We ran PBE+D3 on Ga₂Al₃Sb₅ (I4̄m2, no. 119) (at a pressure of 6 GPa) and found that its m_h* (harmonic average over directions) is 0.167 m0.

When Be2ZnCd3Te6 (P1) is calculated with SevenNet-0+D3(BJ) (machine-learned potential), the formation enthalpy is -0.33 eV/atom.

We ran LDA on InGaSeTe (P6̄m2, no. 187) (remark: doubtful: it includes the strain energy of another functional's geometry) and found that its formation enthalpy is -0.38 eV/atom.

When BaCaTa2O6 (I-42m) is calculated with GGA-PBE, the formation enthalpy is -2.78 eV/atom.

We ran GGA-PBE on CoAuSn₈ (C222, no. 21) (-3% [100] uniaxial strain, lateral dimensions fixed) and found that its DOS within ~0.2 eV of E_F is 0.431 states/eV per atom, its strain energy per atom is 7.767 meV per atom and its σ_uniaxial (tensile > 0) is -3.457 GPa.

When GeSnO4 (P63) is calculated with GGA-PBEsol, the effective mass of electrons is 0.44 m0.

We ran GGA-PBE on K₃CO₃F (R3̄c, no. 167) (-1% biaxial strain parallel to (101̄0)) and found that its calculated electronic band gap is 3.96 eV.

We ran CHGNet 0.3.0 (machine-learned potential) on α-Zr (P63/mmc) (+3.38% shear strain between [0001] and [1-100]) (remark: without LO-TO splitting) and found that its top zone-centre optical mode is 121 cm⁻¹.

We ran PET-OMAD-S+D3(BJ) (machine-learned potential) on InGaP2 (Pmn21) and found that its volume is 22.0 Å³ per atom.

When WMoAl₁₀ (P312, no. 149) (-0.5% [11̄00] uniaxial strain) is calculated with LDA, the calculated electronic band gap is 0.00 eV.

When WC-type NbN is calculated with r²SCAN, the DOS within ~0.2 eV of E_F is 0.091 states/eV per atom.

When Ti₂Ni₂GeSi₃ (Pm, no. 6) (+2% biaxial strain parallel to (001)) is calculated with r²SCAN, the DOS within ~0.2 eV of E_F is 0.602 states/eV per atom.